1. bare Cu(111) surface versus an amorphous Si3N4 surface with 4.3 NH2 per nm² and 4.3 NH per nm², initial uptake of Si(NCO)4 with no inhibitor, precursor supplied at 10 Pa: transition-state theory on rev-vdW-DF2//r2SCAN+rVV10 (no better than guessing on published processes) (remark: this method missed its lab check on sticking probabilities; first steps on ideal surfaces, not a film's selectivity; one patch of a glass that a learned potential made; the slab has a lower form; this approach missed its lab check on selectivity; uptake on Cu(111) may be too high) log10 of the uptake selectivity for Cu(111) over Si3N4 (ratio of rates) at 150 °C -9.3